Simulation summary

Cu2CdGeS3Se (space group Cm), (010) surface, 3.9 Å film by HSE => calculated band-gap energy 2.83 eV
Zn₆Ti (space group #166), (0001) facet, 6.9 Å slab by HSE => calculated band-gap energy 0.00 eV
AlGaBa (space group #129), (100) facet, 4.4 Å slab by N12-SX => calculated band-gap energy 0.39 eV
Ru₄TaTi₃ (space group #123), (110) facet, 6.5 Å slab by HSE => calculated band-gap energy 0.00 eV